Computed values

Crystal & Symmetry & Case & Functional & Remark & Result \\
\hline
In-Ga-Zn oxide (amorphous, 1:2:1 metal atomic ratio) & - & Ga atom (bonded to 5 O at 1.88 to 2.04 Å), defect-free, melt-quenched sample 7 & LAK on r²SCAN geometries & such values missed their lab check; a learned potential made the glass; the sign means little, as η is near 1 & quadrupole coupling C_Q of ⁷¹Ga 8.4 MHz \\
Al3Zr & I4/mmm & free-standing 1.15 nm diameter [100] nanowire, D023 structure, 24 atoms per repeat, as Al18Zr6 & RPBE on rescaled r²SCAN geometries & functionals differ widely on its moments & largest atomic magnetic moment 0.08 μB; lowest atomic magnetic moment (negative if opposed to the largest) 0.00 μB; net sum of the atomic magnetic moments (per 24-atom cell) 0.26 μB \\
N on O's site with added F near the interface of amorphous SiO2 on amorphous InGaZnO4 (model 2) & - & 3.5 Å into the amorphous InGaZnO4 from interface 1 & r²SCAN & one site in one model; includes a wider rearrangement of the stack; an unsure charge correction; not checked against measurements & passivation reaction energy (negative if exothermic) exchanging atoms with F2 molecules (Fermi level at mid-gap of amorphous InGaZnO4) -2.76 eV; passivation reaction energy (negative if exothermic) from HF, releasing 1/2 H2 (Fermi level at mid-gap of amorphous InGaZnO4) 0.06 eV \\
elementary step N$_2$O* → N$_2$* + O* on N(CH$_3$)$_2$-covered Mo(110) with 4.5 preadsorbed N(CH$_3$)$_2$ per nm² & - & 1.12 nm² surface supercell & r²SCAN+rVV10//rev-vdW-DF2 & the same calculation in rev-vdW-DF2 missed its lab check on clean surfaces' barriers; an adsorbed state may be short-lived; it may split as it lands; the barrier may be far too high, as the path may not begin at the reactant's lowest pose; the barrier may be far too high, as the top wasn't joined to the reactant; no saddle, as the path falls straight to the products & energy of the proposed path's top above the adsorbed reactant 0.25 eV \\
single adatom of Sn at a step of type A (square microfacet) on Zn(0001) & - & - & transition-state theory on RPBE with r²SCAN+rVV10's prefactor & the same calculation in r2SCAN+rVV10 missed its lab check on barriers; the prefactor is assumed, and may be tenfold off; only a scale, as the barrier is under 3 kT & rate per path of descending the step by exchange (25 °C) 2.1e+12 s⁻¹; rate per path of descending the step by exchange (100 °C) 2.1e+12 s⁻¹; rate per path of descending the step by exchange (250 °C) 2.1e+12 s⁻¹; rate per path of descending the step by exchange (400 °C) 2.1e+12 s⁻¹ \\
4H-SiC & - & Si vacancy next to an As substitutional on Si, Si h site and Si k site, spin polarization 3 μB at q=0, 2 μB at q=-1, metastable atomic arrangement at q=-1 & HISS & the same atoms are lower as another defect; the spin is unsure; such values missed their lab check & emission width at 0 K (electron capture at charge 0) 0.30 eV; emission width at 0 K (hole capture at charge -1) 0.40 eV \\
wurtzite GaN & P6$_3$mc & K substitutional on Ga, charge -1, spin 1/2, about Cs symmetry, nucleus: Ga with 4 N at 1.93 to 1.95 Å, 4.59 Å from the atom with the most spin, mean of 2 alike & HSE06 & rough, as it's sensitive to the k-mesh; the isotropic part lacks core polarization & isotropic ⁶⁹Ga hyperfine coupling a 3.84 MHz; axial ⁶⁹Ga hyperfine coupling b (A∥ = a + 2b) 2.77 MHz \\
(111) face of TiN with a full O adlayer, one-third H-capped, occupying the positions of the missing next N layer & - & Zn atom (in C2H5Zn; bonded to C, and to 3 O of the surface) of the adsorbed product of the step O-H* + ZnEt2 → O-ZnEt* + C2H6, areal coverage of 1.08 per square nanometer & r²SCAN on r²SCAN+rVV10 geometries & an idealized termination; the product may have lower forms & Bader charge of Zn (ground state) 1.04 e; Bader charge of Zn (with the core hole, counting its charge) 1.57 e; adsorbate's gain of Bader electrons with the core hole (which overstates the charge transfer) 0.42 \\
amorphous In-Ga-Zn oxide (In:Ga:Zn = 3:1:1) & - & O atom (bonded to 2 In and 1 Zn; 2.31 Å from the defect) at an O vacancy holding one H (charge +1; as H on metal; the missing O was bonded to 2 In and 2 Zn; nearest metals Zn at 1.5 Å, In at 2.2 Å, In at 2.3 Å, Zn at 2.3 Å and Zn at 3.4 Å) & r²SCAN & such values missed their lab check; a learned potential made the glass & quadrupole coupling C_Q of ¹⁷O 5.09 MHz; field-gradient asymmetry η 0.36 \\
ZnInGaO4 & R3m & B on In's site, ordered model, charge +3, 1 unpaired electron, B relaxed off the site & HSE06 (partly with r²SCAN force constants) + T-matrix & not checked against measurements; the defect's scattering is probably a little low; a charged defect's resonance can depend on the cell's size; leaves out scattering by the defect's spin or reorientation; the real, disordered material conducts heat much less well & lowest resonant phonon-scattering frequency (sharp or broad, from the scattering phase shifts) 2.2 THz \\
zinc-blende ZnSe & F$\bar{4}$3m & Se vacancy next to a N substitutional on Se, charge +1, Cs symmetry, local vibrational mode: the 4th highest of 4, mostly of atoms other than the defect's N & r²SCAN & the structure may be metastable in r2SCAN & harmonic wavenumber 267 cm-1 \\
Mo$_3$Si & Pm$\bar{3}$n & Rh solute, chemical-potential range limited by precipitation of the pure elements or by vacancies forming spontaneously, without other compounds as competing phases & r²SCAN & not checked against measurements & equilibrium activation energy of diffusion as an interstitial, from its most stable site (Mo-rich) 6.92 eV; equilibrium activation energy of diffusion as an interstitial, from its most stable site (Si-rich) 6.66 eV \\
Al$_2$MgO$_4$ spinel & Fd$\bar{3}$m & Sr substitutional on Al, Δμ$_i$ = 0 for all elements, relative to the elemental phases & r²SCAN with HSE06 band edges & not converged with the cell's size; not checked against measurements & formation energy with Fermi level in mid gap 4.64 eV; most stable charge with Fermi level in mid gap -1 e \\
isolated W adatom on Cu(111) whose top layer contains Ta at a fraction of 1/4 & - & - & r²SCAN+rVV10 & a lower site may have been missed; the adatom is metastable, as it's lower once it enters or rearranges the surface; the adatom is partly embedded, or the surface buckles under it; the added element's arrangement is assumed & energy change on exchange with a surface atom -2.456 eV \\
m-HfO$_2$ & - & O vacancy next to a Mg substitutional on Hf, oxygen site having 3 hafnium neighbours, mean distance 2.08 Å, excess of spin-up over spin-down worth 0 μB at charge +2 and 1 μB at charge +1 & HSE06 & one charge is never the lowest (negative U); the carrier changes its orbital on the way; one vibration describes it poorly; from an extrapolated curve; such barriers missed their lab check, and real ones can be far lower & classical capture barrier from the configuration-coordinate curves (electron capture at charge +2) 0.01 eV; Marcus capture barrier (electron capture at charge +2) 0.08 eV \\
Zn-Sn codoped zincblende GaN with 12.5% and 12.5% of the cations replaced, respectively & - & unstressed, disorder represented by a single Ga$_{36}$Zn$_6$Sn$_6$N$_{48}$ quasirandom cell & LDA & not checked against measurements & energy relative to the wurtzite phase -15.2 meV per formula unit \\
one Ni atom incorporated in the a-SiC:H network with 42% H & - & in charge state -1, E$_F$ = (E$_{VBM}$ + E$_{CBM}$)/2, averaged over the most favourable site per cell & r²SCAN+rVV10 on r²SCAN geometries & not checked against measurements; the glass is a bond-switching model & solution energy (against bulk Ni) 1.45 eV; solution energy (against a free Ni atom) -3.40 eV \\
interstitial H near the Si$_2$N$_2$O/Si(001) interface & - & distance to interface 1 = 0.8 Å, in a-Si$_2$N$_2$O, CN(Si) = 1 at q = +1, CN(Si) = 1 at q = -1 & TASK & one site in one model; shallow levels aren't counted; includes a wider rearrangement of the stack & stable charge with the Fermi level at the VBM of Si 1 e; stable charge with the Fermi level at the CBM of Si -1 e \\
amorphous In-Ga-Zn oxide (In:Ga:Zn = 10:1:1) & - & O atom (neighbours Ga at 1.88 Å (which has 5 O), Zn at 1.93 Å (4 O), In at 2.13 Å (5 O); 1.88 Å from the defect) at an O vacancy (charge +2; the missing O was bonded to 2 In and 1 Zn; nearest metals Zn at 2.2 Å, In at 2.3 Å, In at 2.9 Å, Ga at 3.0 Å and In at 3.6 Å) & r²SCAN with a full core hole & such values missed their lab check; a learned potential made the glass & shift of the onset of the O K-edge absorption (relative to the same atom without the defect) 0.10 eV; shift of the centroid of the O K-edge absorption (relative to the same atom without the defect) 0.28 eV \\
a-InZnO (In:Zn = 1:5) & - & 14 O atoms (those within 4 Å of the defect) at an O vacancy holding one H (charge -1; as H on metal; the missing O was bonded to 4 Zn; nearest metals Zn at 1.7 Å, Zn at 1.8 Å, Zn at 1.9 Å, Zn at 2.1 Å and Zn at 3.2 Å) & r²SCAN & not checked against measurements; a learned potential made the glass; it may ionize in a larger cell; metals trap two of the electrons, and in HSE06 such forms are almost never as stable as charge +1; without the cell's charged background, about 0.2 eV higher per unit of positive charge & mean initial-state O 1s binding-energy shift (relative to the same atoms without the defect) -0.11 eV \\
protolysis NiCl$_2$ + CH$_3$C(O)OH → Ni(CH$_3$C(O)O)Cl + HCl (gas phase) & - & - & PW6B95-D3(BJ)//ωB97X-D3(BJ) & the same calculation in ωB97M-V missed its lab check on activation energies; the saddle lies below the separated products & activation enthalpy at 298 K (from separated reactants, triplet path) -33.1 kJ/mol \\
titanium-doped GeO$_2$ in the rutile (P42/mnm) structure (Ti on 6.25% of Ge sites, 2.2×10²¹ Ti atoms per cm³) & - & periodic charge-neutral doping, pristine r2SCAN lattice constants, SOC not included & TASK on r²SCAN geometries & the same calculation in HSE06 missed its lab check; other states lie between the host-like edges & calculated change in the band gap on doping (between the host-like band edges) 0.279 eV \\
In-Ga-Zn oxide (amorphous, 1:1:2 metal atomic ratio) & - & In atom (with a share of the trapped electrons; neighbours O at 2.15, 2.15, 2.22 and 2.31 Å; H at 2.37 Å; nearest metal Ga at 2.74 Å; 2.03 Å from the defect) at an O vacancy holding one H (charge -1; as H on metal; the missing O was bonded to 1 In, 1 Ga and 2 Zn; nearest metals In at 2.0 Å, Zn at 2.0 Å, Zn at 2.1 Å, Ga at 2.2 Å and Zn at 3.4 Å) & r²SCAN & not checked against measurements; a learned potential made the glass; metals trap two of the electrons, and in HSE06 such forms are almost never as stable as charge +1; without the cell's charged background, about 0.2 eV higher per unit of positive charge; with the core hole its sign may differ & initial-state In 1s binding-energy shift (relative to its element's mean in the defect-free film) 0.28 eV; initial-state In 1s binding-energy shift (relative to the same atom without the defect) -0.01 eV \\
monoclinic ZrO$_2$ & - & Sr substitutional on Zr, spin magnetic moments of 1 and 0 μB in charge states -1 and -2, respectively & HISS & one charge is never the lowest (negative U); the host also self-traps holes; from an extrapolated curve; such barriers missed their lab check, and real ones can be far lower & classical capture barrier from the configuration-coordinate curves (hole capture at charge -2) 0.00 eV \\
Au adatom on Ru(10$\bar{1}$0) & - & - & transition-state theory on r²SCAN+rVV10 with PBEsol's prefactor & this method missed its lab check on barriers; the slab's magnetism may be an artefact & rate per path of hopping in the easiest direction (25 °C) 6.4e+08 s⁻¹; rate per path of hopping in the easiest direction (100 °C) 3.6e+09 s⁻¹; rate per path of hopping in the easiest direction (250 °C) 2.5e+10 s⁻¹; rate per path of hopping in the easiest direction (400 °C) 7.4e+10 s⁻¹ \\
single Ca atom on suspended single-layer 1T-HfS$_2$ with one V_S in the top face & - & binding site reached from above the sheet & r²SCAN+rVV10 & this method missed its lab check & height above the sheet's mid-plane 2.68 Å \\
Mo interstitial in a-HfAl$_2$O$_5$ & - & in charge state +5, E$_F$ = (E$_{VBM}$ + E$_{CBM}$)/2, averaged over the most favourable site per cell & r²SCAN+rVV10 on r²SCAN geometries & not checked against measurements; a learned potential made the glass & solution energy (against a free Mo atom) -3.03 eV \\
hexafluoroacetylacetone (enol) adsorbed on a free monolayer of h-BN & - & associative (non-dissociative) adsorption at 0.74 nm⁻² & ωB97M-V//r²SCAN+rVV10 & not checked against measurements & adsorption energy (negative if bound) -0.65 eV \\
Ga–N bond cleavage in Ga(OH)$_2$(H$_2$O)-NH$_2$ (a cluster model of GaN) by HF in aqueous solution & - & 3 additional explicit waters, etchant concentration 1 mol/L, via initial coordination of the entering group to the metal & ωB97M-V/SMD//B3LYP-D4 & this method missed its lab check; includes the metal's uptake of water; the metal may hold too few waters & Gibbs energy of the reactant complex relative to the separated reactants (25 °C) 8.4 kJ/mol \\
reaction Al(CH3)3* → Al(CH3)2* + CH3* on Rh(111) precovered with 1.3 hfac per nm² & - & 1.57 nm² cell, hfac: hexafluoroacetylacetonate & rev-vdW-DF2 & this method missed its lab check on clean surfaces' barriers; the clean surface's cell may differ in width & energy of the transition state less that on the clean surface, both relative to the gas -0.04 eV \\
gas-phase DEA pathway from ZrF$_4$(PH$_3$) to F plus a ZrF$_3$(PH$_3$)⁻ ion consisting of weakly bound subunits & - & - & B2GP-PLYP-D3(BJ)//ωB97X-D3(BJ) & not checked against measurements & thermochemical threshold energy at 0 K 6.05 eV \\
amorphous phase of GeO$_2$ & - & reaction Ge-O + HCl → Ge-Cl + H-O of one molecule with one Ge-O bond, breaking one 1.75 Å bond, chosen for its low saddle-point energy, between an attacked Ge with 4 O ligands and a leaving O linking 2 Ge at an angle of 119° & r²SCAN+rVV10 & not checked against measurements; a learned potential made the glass & energy of the molecule beside the bond before it reacts (relative to the free gas and the empty glass) -0.48 eV \\